DFT results

Within r2SCAN on r2SCAN+rVV10 geometries, a free-standing (001) film of 6 cation layers cut from monoclinic (P21/c) ZrO2 (2×1 cell, bare, doped with 1 Sr for Zr and 1 O vacancy per 54 Å² cell, dopants in the second cation layer) (remark: the same calculation in r2SCAN+rVV10 missed its lab check; the doped film is only metastable with the dopants in the middle) is found to have a segregation energy relative to the film centre, negative if favourable of -0.760 eV per Sr.